Relaxed structures from a DFT study of Be on Si's site at the C core of the 90° Shockley partial in SiC (F-43m)

They can include metastable forms and reference structures, such as a clean host or a free molecule. Learned potentials proposed many of the starting structures, and made any amorphous part.

The defect in the perfect supercell (BeC288Si287), relaxed in r2SCAN with forces of up to 0.10 eV/Å left:
576
Lattice="16.0065 -15.0911 0 16.0065 15.0911 0 0 0 12.3218" pbc="T T T"
C 16.008 -13.207 0
Si 17.787 -12.576 0
C 12.449 -10.693 0
C 17.785 -10.691 0
Si 14.229 -10.063 0.001
Si 19.565 -10.06 0
C 8.893 -8.178 0
C 14.227 -8.177 0
C 19.562 -8.175 0
Si 10.671 -7.548 0
Si 16.007 -7.547 0
Si 21.343 -7.542 -0.001
C 10.671 -5.661 0
C 16.005 -5.66 0
C 21.338 -5.657 0.004
Si 7.114 -5.032 0
Si 12.449 -5.031 0
Si 17.785 -5.032 0
C 7.115 -3.145 0
C 12.449 -3.145 0
C 17.784 -3.145 0
C 23.113 -3.148 0.003
C 28.463 -3.147 0.004
Si 3.558 -2.516 0
Si 8.893 -2.515 0
Si 14.228 -2.516 0
Si 19.563 -2.518 0
Si 24.886 -2.544 0.022
C 3.559 -0.629 0
C 8.893 -0.628 0
C 14.227 -0.629 0
C 19.562 -0.631 0
C 24.898 -0.625 0.001
C 30.238 -0.632 0.001
Si 0.004 -0.002 0.001
Si 5.337 0.001 0
Si 10.671 0.002 0
Si 16.006 0 0
Si 21.34 -0.003 0.001
Si 26.68 -0.01 0.004
C 5.337 1.887 0
C 10.671 1.889 -0.001
C 16.006 1.886 0
C 21.341 1.883 0
C 26.678 1.882 0
Si 7.115 2.518 0
Si 12.449 2.518 -0.001
Si 17.784 2.514 0
Si 23.118 2.511 0.001
Si 28.458 2.511 0.001
C 7.115 4.405 0
C 12.449 4.405 -0.001
C 17.785 4.401 0
C 23.121 4.398 0
Si 8.893 5.039 -0.001
Si 14.228 5.033 0
Si 19.563 5.029 0
Si 24.899 5.026 0.001
C 8.893 6.925 -0.001
C 14.229 6.917 0
C 19.564 6.915 0
Si 16.006 7.546 0
Si 21.342 7.544 0
C 16.009 9.432 0
C 21.343 9.43 0
C 10.674 9.452 0.005
Si 17.785 10.059 0
C 17.787 11.946 0
Si 14.233 12.57 0.002
Si 15.119 -12.578 1.541
C 15.117 -10.691 1.54
C 20.453 -10.69 1.54
Si 11.561 -10.063 1.541
Si 16.896 -10.062 1.54
C 11.56 -8.177 1.54
C 16.895 -8.176 1.54
C 22.231 -8.174 1.54
Si 8.003 -7.548 1.54
Si 13.339 -7.547 1.54
Si 18.674 -7.546 1.54
Si 24.01 -7.541 1.54
C 8.004 -5.661 1.54
C 13.338 -5.66 1.54
C 18.671 -5.66 1.542
C 24.008 -5.659 1.541
Si 9.782 -5.031 1.54
Si 15.117 -5.031 1.54
Si 20.452 -5.033 1.539
Si 25.794 -5.046 1.517
C 4.448 -3.145 1.54
C 9.782 -3.145 1.54
C 15.116 -3.145 1.54
C 20.449 -3.145 1.542
C 25.789 -3.147 1.547
Si 6.225 -2.516 1.54
Si 11.56 -2.515 1.54
Si 16.895 -2.516 1.54
Si 22.227 -2.522 1.543
Si 27.567 -2.521 1.54
C 0.892 -0.63 1.541
C 6.226 -0.629 1.54
C 11.56 -0.628 1.54
C 16.895 -0.63 1.54
C 22.228 -0.632 1.542
C 27.568 -0.632 1.541
Si 2.67 -0.001 1.541
Si 8.004 0.001 1.54
Si 13.338 0.001 1.54
Si 18.673 -0.002 1.54
Si 29.348 -0.003 1.541
C 2.669 1.886 1.54
C 8.004 1.888 1.54
C 13.338 1.887 1.54
C 18.674 1.885 1.54
C 24.01 1.883 1.539
C 29.346 1.883 1.541
Si 4.447 2.516 1.54
Si 9.781 2.518 1.54
Si 15.117 2.516 1.54
Si 20.451 2.513 1.54
Si 25.788 2.511 1.542
C 9.781 4.405 1.539
C 15.117 4.402 1.54
C 20.453 4.399 1.54
C 25.788 4.398 1.54
Si 6.225 5.033 1.54
Si 11.559 5.036 1.538
Si 16.895 5.03 1.54
Si 22.23 5.028 1.54
C 11.56 6.922 1.54
C 16.897 6.916 1.54
C 22.232 6.914 1.54
Si 18.674 7.545 1.54
Si 13.338 7.55 1.54
C 13.345 9.434 1.541
C 18.676 9.431 1.54
Si 15.117 10.058 1.541
Si 20.453 10.059 1.54
C 15.121 11.946 1.542
Si 16.898 12.574 1.541
Si 24.003 -0.007 1.55
C 16.007 -13.206 3.081
Si 17.786 -12.577 3.081
C 12.449 -10.692 3.081
C 17.785 -10.69 3.08
Si 14.228 -10.062 3.081
Si 19.564 -10.06 3.08
C 8.893 -8.177 3.08
C 14.227 -8.176 3.08
C 19.563 -8.175 3.08
Si 10.671 -7.547 3.08
Si 16.006 -7.546 3.081
Si 21.342 -7.545 3.08
C 10.671 -5.661 3.08
C 16.005 -5.66 3.081
C 21.34 -5.659 3.081
Si 7.114 -5.032 3.08
Si 12.449 -5.031 3.08
Si 17.784 -5.032 3.081
Si 23.122 -5.035 3.077
C 7.115 -3.145 3.08
C 12.449 -3.144 3.08
C 17.783 -3.145 3.081
C 23.119 -3.146 3.081
C 28.457 -3.146 3.08
Si 3.558 -2.516 3.081
Si 8.893 -2.515 3.08
Si 14.227 -2.515 3.08
Si 19.561 -2.518 3.081
Si 24.898 -2.522 3.084
C 3.558 -0.63 3.081
C 8.893 -0.629 3.08
C 14.227 -0.629 3.08
C 19.561 -0.63 3.081
C 24.898 -0.632 3.082
C 30.236 -0.631 3.081
Si 0.001 -0.002 3.081
Si 5.337 0 3.081
Si 10.671 0.001 3.08
Si 16.006 0 3.08
Si 21.339 -0.003 3.082
Si 26.677 -0.004 3.082
C 5.336 1.886 3.08
C 10.671 1.888 3.08
C 16.006 1.886 3.08
C 21.341 1.884 3.081
C 26.678 1.883 3.081
Si 7.114 2.517 3.081
Si 12.448 2.517 3.08
Si 17.784 2.515 3.08
Si 23.118 2.512 3.082
Si 28.457 2.513 3.081
C 7.114 4.402 3.08
C 12.449 4.404 3.08
C 17.785 4.401 3.08
C 23.121 4.398 3.08
Si 8.892 5.034 3.081
Si 14.227 5.032 3.08
Si 19.563 5.029 3.08
Si 24.899 5.028 3.081
C 8.892 6.918 3.08
C 14.229 6.917 3.081
C 19.564 6.915 3.08
Si 16.007 7.546 3.081
Si 21.342 7.544 3.08
Si 10.671 7.55 3.079
C 10.669 9.434 3.083
C 16.01 9.431 3.081
C 21.343 9.43 3.08
Si 12.447 10.056 3.078
Si 17.786 10.059 3.081
C 17.787 11.946 3.081
Si 14.229 12.573 3.08
Si 15.118 -12.577 4.621
C 15.117 -10.691 4.621
C 20.453 -10.69 4.621
Si 11.56 -10.063 4.621
Si 16.896 -10.061 4.621
C 11.56 -8.176 4.621
C 16.895 -8.175 4.621
C 22.231 -8.174 4.621
Si 8.003 -7.548 4.621
Si 13.338 -7.547 4.621
Si 18.674 -7.546 4.621
C 8.004 -5.661 4.621
C 13.337 -5.66 4.621
C 18.673 -5.66 4.621
C 24.008 -5.659 4.621
Si 9.782 -5.031 4.621
Si 15.116 -5.031 4.621
Si 20.453 -5.033 4.621
Si 25.789 -5.034 4.621
C 4.448 -3.145 4.621
C 9.782 -3.145 4.621
C 15.116 -3.144 4.621
C 20.451 -3.145 4.621
C 25.788 -3.146 4.621
Si 6.226 -2.516 4.621
Si 11.56 -2.515 4.621
Si 16.894 -2.516 4.621
Si 22.23 -2.519 4.621
Si 27.567 -2.52 4.621
C 0.89 -0.63 4.621
C 6.226 -0.629 4.621
C 11.56 -0.628 4.621
C 16.894 -0.629 4.621
C 22.23 -0.631 4.621
C 27.567 -0.631 4.621
Si 2.669 -0.001 4.621
Si 8.004 0.001 4.621
Si 13.338 0.001 4.621
Si 18.672 -0.001 4.621
Si 24.008 -0.004 4.621
Si 29.346 -0.003 4.621
C 2.668 1.885 4.621
C 8.003 1.887 4.621
C 13.338 1.888 4.621
C 18.673 1.885 4.621
C 24.01 1.883 4.621
C 29.346 1.884 4.621
Si 4.447 2.515 4.621
Si 9.781 2.517 4.621
Si 15.117 2.516 4.621
Si 20.451 2.514 4.621
Si 25.788 2.512 4.621
C 9.781 4.402 4.621
C 15.117 4.401 4.621
C 20.453 4.4 4.621
C 25.788 4.399 4.621
Si 6.225 5.032 4.621
Si 11.559 5.033 4.621
Si 16.895 5.03 4.621
Si 22.23 5.028 4.621
C 11.561 6.917 4.621
C 16.897 6.916 4.621
C 22.232 6.914 4.621
Si 8.004 7.547 4.621
Si 13.338 7.546 4.621
Si 18.675 7.545 4.621
C 13.34 9.432 4.621
C 18.677 9.431 4.621
Si 15.118 10.059 4.621
Si 20.454 10.059 4.621
C 15.118 11.946 4.621
Si 16.897 12.574 4.621
C 16.007 -13.206 6.161
Si 17.786 -12.576 6.161
C 12.449 -10.692 6.161
C 17.785 -10.691 6.161
Si 14.229 -10.062 6.161
Si 19.564 -10.06 6.161
C 8.893 -8.177 6.161
C 14.227 -8.176 6.161
C 19.563 -8.175 6.161
Si 10.671 -7.547 6.161
Si 16.006 -7.546 6.161
Si 21.342 -7.545 6.161
C 10.671 -5.661 6.161
C 16.005 -5.66 6.16
C 21.34 -5.659 6.16
Si 7.114 -5.032 6.161
Si 12.449 -5.031 6.161
Si 17.784 -5.032 6.16
Si 23.122 -5.035 6.164
C 7.115 -3.145 6.161
C 12.449 -3.144 6.161
C 17.783 -3.145 6.16
C 23.119 -3.146 6.16
C 28.457 -3.146 6.161
Si 3.558 -2.516 6.161
Si 8.893 -2.515 6.161
Si 14.227 -2.515 6.161
Si 19.561 -2.517 6.16
Si 24.898 -2.522 6.157
C 3.558 -0.63 6.161
C 8.893 -0.629 6.161
C 14.227 -0.629 6.161
C 19.561 -0.63 6.16
C 24.898 -0.633 6.159
C 30.236 -0.631 6.161
Si 0.001 -0.002 6.161
Si 5.337 0 6.161
Si 10.671 0.001 6.161
Si 16.006 0 6.161
Si 21.339 -0.003 6.16
Si 26.677 -0.004 6.16
C 5.336 1.886 6.161
C 10.671 1.888 6.161
C 16.006 1.886 6.161
C 21.341 1.884 6.161
C 26.678 1.883 6.161
Si 7.114 2.517 6.161
Si 12.449 2.517 6.162
Si 17.784 2.515 6.161
Si 23.118 2.512 6.159
Si 28.457 2.513 6.16
C 7.114 4.402 6.161
C 12.449 4.403 6.161
C 17.785 4.401 6.161
C 23.121 4.398 6.162
Si 8.893 5.034 6.161
Si 14.227 5.032 6.161
Si 19.563 5.029 6.161
Si 24.899 5.028 6.16
C 8.892 6.918 6.161
C 14.229 6.917 6.161
C 19.564 6.915 6.161
Si 16.007 7.546 6.161
Si 21.342 7.544 6.161
Si 10.671 7.55 6.162
C 10.669 9.434 6.158
C 16.01 9.431 6.16
C 21.344 9.43 6.161
Si 12.447 10.056 6.164
Si 17.787 10.059 6.16
C 17.787 11.946 6.16
Si 14.229 12.573 6.161
Si 15.119 -12.578 7.701
C 15.117 -10.691 7.701
C 20.453 -10.69 7.701
Si 11.561 -10.063 7.701
Si 16.896 -10.061 7.701
C 11.56 -8.177 7.701
C 16.895 -8.176 7.701
C 22.231 -8.174 7.701
Si 8.003 -7.548 7.701
Si 13.339 -7.547 7.701
Si 18.674 -7.546 7.701
Si 24.01 -7.541 7.702
C 8.004 -5.661 7.701
C 13.338 -5.66 7.701
C 18.671 -5.66 7.7
C 24.008 -5.659 7.7
Si 9.782 -5.031 7.701
Si 15.117 -5.031 7.701
Si 20.452 -5.033 7.702
Si 25.795 -5.046 7.725
C 4.448 -3.145 7.701
C 9.782 -3.145 7.701
C 15.116 -3.145 7.701
C 20.449 -3.145 7.7
C 25.789 -3.148 7.694
Si 6.226 -2.516 7.701
Si 11.56 -2.515 7.701
Si 16.895 -2.516 7.701
Si 22.227 -2.522 7.699
Si 27.567 -2.521 7.702
C 0.892 -0.63 7.7
C 6.226 -0.629 7.701
C 11.56 -0.628 7.701
C 16.895 -0.63 7.701
C 22.228 -0.632 7.7
C 27.568 -0.632 7.7
Si 2.67 0 7.701
Si 8.004 0.001 7.701
Si 13.338 0.001 7.701
Si 18.673 -0.002 7.701
Si 24.003 -0.007 7.691
Si 29.348 -0.003 7.7
C 2.669 1.886 7.701
C 8.004 1.888 7.701
C 13.338 1.887 7.702
C 18.674 1.885 7.701
C 24.01 1.883 7.702
C 29.346 1.884 7.701
Si 4.447 2.516 7.701
Si 9.781 2.518 7.701
Si 15.117 2.516 7.701
Si 20.451 2.513 7.701
Si 25.788 2.511 7.699
C 9.781 4.405 7.702
C 15.117 4.402 7.701
C 20.453 4.4 7.701
C 25.788 4.398 7.701
Si 6.225 5.033 7.701
Si 11.559 5.036 7.704
Si 16.895 5.03 7.701
Si 22.23 5.028 7.701
C 11.56 6.921 7.702
C 16.897 6.916 7.701
C 22.232 6.914 7.701
Si 18.674 7.545 7.701
Si 13.338 7.55 7.702
C 13.345 9.434 7.701
C 18.676 9.431 7.701
Si 15.117 10.058 7.701
Si 20.453 10.06 7.701
C 15.121 11.946 7.7
Si 16.898 12.574 7.7
C 16.008 -13.207 9.241
Si 17.787 -12.576 9.241
C 12.449 -10.693 9.241
C 17.785 -10.691 9.241
Si 14.229 -10.063 9.241
Si 19.565 -10.06 9.241
C 8.893 -8.178 9.242
C 14.227 -8.176 9.241
C 19.562 -8.175 9.241
Si 10.671 -7.548 9.241
Si 16.007 -7.547 9.241
Si 21.343 -7.542 9.242
C 10.671 -5.661 9.242
C 16.005 -5.66 9.241
C 21.338 -5.657 9.237
Si 7.114 -5.032 9.241
Si 12.449 -5.031 9.241
Si 17.785 -5.032 9.241
C 7.115 -3.145 9.241
C 12.449 -3.145 9.241
C 17.784 -3.145 9.241
C 23.113 -3.148 9.238
C 28.463 -3.147 9.237
Si 3.558 -2.516 9.241
Si 8.893 -2.515 9.241
Si 14.228 -2.516 9.241
Si 19.563 -2.518 9.241
Si 24.886 -2.544 9.219
C 3.559 -0.629 9.241
C 8.893 -0.628 9.242
C 14.227 -0.629 9.242
C 19.562 -0.631 9.241
C 24.899 -0.626 9.241
C 30.238 -0.632 9.24
Si 0.004 -0.002 9.241
Si 5.337 0.001 9.241
Si 10.671 0.002 9.242
Si 16.006 0 9.241
Si 21.34 -0.003 9.241
Si 26.68 -0.01 9.238
C 5.337 1.887 9.241
C 10.671 1.889 9.242
C 16.006 1.886 9.241
C 21.341 1.884 9.241
C 26.678 1.882 9.241
Si 7.115 2.518 9.241
Si 12.449 2.518 9.242
Si 17.784 2.515 9.241
Si 23.118 2.511 9.241
Si 28.458 2.511 9.24
C 7.115 4.405 9.241
C 12.449 4.405 9.242
C 17.785 4.401 9.241
C 23.121 4.398 9.242
Si 8.893 5.039 9.242
Si 14.228 5.033 9.241
Si 19.563 5.029 9.241
Si 24.899 5.026 9.241
C 8.893 6.925 9.242
C 14.229 6.917 9.241
C 19.564 6.915 9.241
Si 16.006 7.546 9.241
Si 21.342 7.544 9.241
Si 10.667 7.573 9.248
C 16.009 9.432 9.242
C 21.343 9.431 9.241
C 10.675 9.451 9.236
Si 12.426 10.046 9.247
Si 17.785 10.059 9.241
C 17.787 11.946 9.241
Si 14.233 12.57 9.239
Si 23.137 -5.046 9.259
Si 15.121 -12.579 10.782
C 15.117 -10.692 10.782
C 20.454 -10.688 10.781
Si 11.561 -10.065 10.782
Si 16.897 -10.062 10.782
C 11.56 -8.178 10.782
C 16.895 -8.176 10.782
C 22.231 -8.171 10.781
Si 8.003 -7.548 10.782
Si 13.339 -7.548 10.782
Si 18.675 -7.546 10.781
Si 24.017 -7.519 10.781
C 8.004 -5.661 10.782
C 13.338 -5.661 10.782
C 18.672 -5.66 10.781
C 24.004 -5.641 10.782
Be 25.787 -5.292 10.781
Si 9.782 -5.032 10.782
Si 15.117 -5.032 10.782
Si 20.456 -5.035 10.781
C 4.448 -3.145 10.782
C 9.782 -3.145 10.782
C 15.116 -3.145 10.782
C 20.452 -3.146 10.781
C 25.79 -2.98 10.782
Si 6.226 -2.515 10.782
Si 11.56 -2.515 10.781
Si 16.895 -2.517 10.782
Si 22.232 -2.521 10.782
Si 27.594 -2.542 10.782
C 0.892 -0.63 10.782
C 6.226 -0.628 10.782
C 11.56 -0.628 10.782
C 16.895 -0.63 10.782
C 22.229 -0.633 10.782
C 27.569 -0.625 10.782
Si 2.67 -0.001 10.782
Si 8.004 0.002 10.782
Si 13.338 0.001 10.782
Si 18.673 -0.002 10.781
Si 24.005 -0.01 10.782
Si 29.359 -0.006 10.782
C 2.669 1.886 10.782
C 8.004 1.889 10.782
C 13.338 1.888 10.781
C 18.674 1.885 10.782
C 24.01 1.882 10.782
C 29.345 1.883 10.782
Si 4.448 2.516 10.782
Si 9.782 2.52 10.781
Si 15.117 2.516 10.782
Si 20.451 2.513 10.782
Si 25.788 2.508 10.782
C 9.782 4.408 10.781
C 15.117 4.402 10.782
C 20.453 4.399 10.782
C 25.788 4.397 10.782
Si 6.228 5.035 10.781
Si 11.56 5.039 10.781
Si 16.895 5.031 10.781
Si 22.23 5.028 10.782
C 11.56 6.925 10.781
C 16.897 6.916 10.782
C 22.232 6.914 10.782
Si 18.674 7.545 10.781
Si 13.338 7.55 10.782
C 13.341 9.432 10.782
C 18.676 9.431 10.782
Si 15.114 10.058 10.781
Si 20.453 10.06 10.782
C 15.12 11.946 10.782
Si 16.898 12.574 10.782
Si 23.137 -5.046 12.304
Si 10.666 7.573 12.314
Si 12.427 10.046 12.316
